[HSE06] MnK₂GeF₆ (R3̄), +1% (0001) biaxial strain: net magnetic moment = 0.50 μB per atom
[MACE-MPA-0+D3(BJ) (machine-learned potential)] CuS2TaO7 (Cmcm): volume = 13.7 Å³ per atom